* Mo2CrB2 (space group P4/mbm): DFT-r2SCAN first-neighbor distance r(B–B) 1.87 Å, first-neighbor distance r(Mo–B) 2.32 Å, first-neighbor distance r(Cr–B) 2.35 Å